Computed values

According to transition-state theory on r2SCAN+rVV10, the reaction ZnEt* → Zn* + Et* (further dissociation; following ZnEt2 → ZnEt* + Et*; the grafted Zn is bonded to one Ge of the surface) on bare Ge(100)-p(2×2), buckled-dimer reconstruction (slab model with a 1.28 nm² lateral cell) (remark: not checked against measurements) has a log10 of k in 1/s for the activated step at a temperature of 100 °C of 6.8, a log10 of k in 1/s for the activated step at a temperature of 200 °C of 7.9, a log10 of k in 1/s for the activated step at a temperature of 300 °C of 8.7 and a log10 of k in 1/s for the activated step at a temperature of 400 °C of 9.2.
At the PBEsol level, diffusion of the interstitial O along the coincidence interface of Si-terminated CoSi2(111) with Ta-terminated WC-type TaN(0001) (7:12 coincidence cell, rotation angle 10.9°, TaN strained by -2.2% and -2.2%) (remark: the same calculation in r2SCAN missed its lab check; an idealized interface) shows a migration barrier along [-101] of 1.81 eV, a migration barrier along [1-21] of 1.81 eV, a migration barrier along the easiest direction, referenced to bulk of 0.92 eV and a migration barrier in the easiest direction minus the bulk's, plus the segregation energy of -0.73 eV.
According to LC-ωPBE-D3(BJ)/SMD//B3LYP-D4, the aqueous oxidation of the Si-H bond of Si(SiH3)2(OH)-H (a cluster model of silicon) by H2O2 with F⁻ (3 further explicit waters, etchant at 1 mol/L, its parts already together, multistep oxidation) (remark: this method missed its lab check) has a Δ‡G at 25 °C (greatest increase from the reactants or any preceding local minimum) of 116.1 kJ mol⁻¹ and a log10(k_Eyring/s⁻¹) per bond at 25 °C with 1 mol/L pre-associated etchant of -7.5.
According to r2SCAN with half a core hole, an O atom (of a hydroxyl; neighbours In at 2.06 Å (which has 6 O), In at 2.42 Å (5 O); H at 0.983 Å; 0.98 Å from the defect) at interstitial H (charge +1; as a hydroxyl; nearest metals Ga at 2.4 Å, In at 2.6 Å, Zn at 2.9 Å, In at 3.1 Å and In at 3.2 Å) in amorphous oxide with a metal composition of In:Ga:Zn = 5:1:6 (broadening of 1 eV, energy axis shifted so the ZnO peak matches experiment) (remark: such values missed their lab check; a learned potential made the glass) has an O K-edge onset energy (σ = 0.25 Mb) of 532.49 eV, a center of mass of the O K-edge XAS spectrum between 528 and 548 eV of 539.65 eV, an E_peak (O K-edge XAS, peak 1 of 3) of 533.8 eV, an E_peak (O K-edge XAS, 2nd of 3 peaks) of 538.2 eV and an E_peak (O K-edge absorption, peak 3 of 3) of 540.1 eV.
According to LAK on r2SCAN geometries, an O atom (bonded to 2 In and 2 Zn; 3.89 Å from the defect) at interstitial H (charge -1; as H on metal; nearest metals Zn at 1.7 Å, Zn at 1.7 Å, Zn at 2.1 Å, Zn at 2.6 Å and In at 3.1 Å) in amorphous In-Zn oxide (In:Zn = 1:5) (remark: such values missed their lab check; a learned potential made the glass; usually not the lowest form at this charge) has an oxygen-17 quadrupolar coupling C_Q of -3.13 MHz.
At the r2SCAN with a full core hole level, an O atom (of a hydroxyl; neighbours Zn at 1.96 Å (which has 4 O), Zn at 2.04 Å (4 O), Zn at 2.12 Å (4 O); H at 0.979 Å; 0.98 Å from the defect) at interstitial H (charge +1; as a hydroxyl; nearest metals Zn at 2.4 Å, Zn at 2.4 Å, Zn at 2.6 Å, Ga at 2.7 Å and Zn at 2.7 Å) in amorphous Ga-Zn oxide (Ga:Zn = 1:1) (1 eV broadening, energy scale calibrated to ZnO's measured peak) (remark: not checked against measurements; a learned potential made the glass; includes a lasting rearrangement of the glass) shows a cross section at the 1st of 3 maxima in the O K-edge NEXAFS spectrum of 1.33 Mb, a σ_peak (O K-edge, 2nd of 3 peaks) of 1.30 Mb and a σ_peak (O K-edge XAS, peak 3 of 3) of 0.50 Mb.
At the PBEsol level, rutile TiO2 with 2 Ti replaced by In and 1 by W in a supercell of 16 formula units (most favorable arrangement found, P1 symmetry, no external stress) (remark: not checked against measurements; the rutile cell can't hold a distortion that may lower it) shows a minimum Γ-point optical phonon wavenumber (48-atom cell, without LO/TO splitting) of 61 1/cm and an ω_max(Γ) (optical modes, 48-atom cell, no LO-TO splitting) of 853 1/cm.
At the r2SCAN on r2SCAN+rVV10 geometries level, a C atom (bonded to 3 H and C; one of 2 alike) of intact adsorbed acetylacetone (enol) on clean amorphous Al2O3 surface (θ = 0.90 nm⁻²) (remark: one small patch, and a learned potential made the glass; at best metastable, as a reacted form is lower) shows a ground-state partial charge on C from Bader analysis of 0.05 e, a C Bader charge (core-hole state, incl. hole charge) of -1.09 e, a number of electrons gained by the adsorbate on core-hole formation from Bader analysis, which overestimates the charge transfer of 0.10 and a max–min spread in initial-state C 1s chemical shifts among like atoms of 0.06 eV.
At the r2SCAN with HSE06 band edges level, Ag at an interstitial site in Pb2ZrTiO6 (space group R3m) (at the chemical-potential limit giving the lowest formation energy, Δμ(Ag) = 0 eV (elemental reference)) (remark: a lower state may be missing; not checked against measurements) shows a formation energy in the +3 charge state with the Fermi level at the valence band maximum of -1.06 eV, a formation energy in the +2 charge state with the Fermi level at the valence band maximum of -0.15 eV, a formation energy in the +1 charge state with the Fermi level at the valence band maximum of 0.97 eV, a formation energy in the -1 charge state with the Fermi level at the valence band maximum of 7.68 eV and a formation energy (EF = Eg/2) of 2.91 eV.
At the RPBE ΔSCF on r2SCAN+rVV10 geometries level, a surface Ti atom (bonded to 5 N, and to Cl of the adsorbate; level with the adsorbate-free surface's top heavy atom; one of 4 alike) beside the adsorbed product of the step TaCl5 → TaCl4* + Cl* on bare, unpassivated (100) TiN (θ = 0.86 nm⁻²) (remark: its lab check passed, but had no case like this; the product may have lower forms) shows a Ti 2p3/2 relative binding energy (substrate line set to zero) of 0.06 eV.
According to rev-vdW-DF2, the reaction Ni(Me-amd)2(g) + 8 O3(g) → Ni(s) + 4 CO2(g) + 4 HCN(g) + 7 H2(g) + 8 O2(g) (Me-amd: N,N'-dimethylacetamidinate) (remark: this method missed its lab check, putting depositions too far uphill) has a ΔE_elec of reaction of -19.57 eV, a ΔG_rxn (200 °C, each gas at 1 bar) of -30.17 eV, a ΔG_rxn (300 °C, each gas at 1 bar) of -32.06 eV and a ΔG_rxn (400 °C, each gas at 1 bar) of -33.95 eV.
At the HSE06-D3(BJ)//r2SCAN+rVV10 level, the reaction O-Zr(NMe2)3* + H2O → O-Zr(NMe2)2(OH)* + HNMe2 (co-reactant's ligand exchange; following O-H* + Zr(NMe2)4 → O-Zr(NMe2)3* + HNMe2; the grafted Zr is bonded to one O and two OH of the surface) on hydroxyl-terminated hexagonal La2O3(0001) with a surface OH density of 10.0 nm⁻² (slab model with a 1.20 nm² lateral cell) (remark: not checked against measurements) shows an adsorption energy before reaction (negative if bound) of -0.89 eV, a reaction energy after desorption of the gaseous product, relative to the separated reactants of -0.62 eV, a reaction energy ΔE, separated reactants → adsorbed products (before desorption) of -0.72 eV and an energy of desorption of the gaseous product of 0.10 eV.
According to harmonic transition-state theory on r2SCAN+rVV10//rev-vdW-DF2, loss of one Cl atom from adsorbed MoOCl3 to the surface, forming MoOCl2* and Cl*, on Si-terminated Mo5Si3(110) (remark: the same calculation in rev-vdW-DF2 missed its lab check on barriers; a bond is so stretched that an adsorbate may be little more than its pieces; the barrier may be too low, as DFT didn't follow the whole path) has a log₁₀ of the forward rate constant kf (s⁻¹) at 200 °C of 10.6, a log₁₀ of the forward rate constant kf (s⁻¹) at 300 °C of 11.0 and a log₁₀ of the forward rate constant kf (s⁻¹) at 400 °C of 11.2.
According to HSE06, V_O with added S near the a-HfO2/a-InGaZnO4 interface (z = 0.0 Å into amorphous HfO2, with z = 0 at interface 1) (remark: one site in one model; the glass itself may hold the carrier; includes a wider rearrangement of the stack; this method missed its lab check) has a (+4/+2) charge transition level above the VBM of amorphous InGaZnO4 of 2.37 eV.
According to rev-vdW-DF2, a 1T-SnS2-monolayer-supported Bi4 cluster (lowest total energy among the structures sampled, no cluster-surface reaction) (remark: the same calculation in r2SCAN+rVV10 missed its lab check; the intact adatom is only metastable) has a per-atom dissociation energy of the supported cluster into isolated adatoms of 1.00 eV and an energy to remove one atom from the cluster as an isolated adatom of 1.45 eV.
At the PBEsol level, O diffusion along the Σ11 (113)[1-10] symmetric tilt grain boundary in bcc Mo (remark: the same calculation in r2SCAN missed its lab check; the path in the bulk is nearly flat, and its top is unsure) shows an activation energy in the easiest direction minus the bulk value of 0.58 eV and a minimum Qgb plus segregation energy, relative to lattice diffusion of -1.82 eV.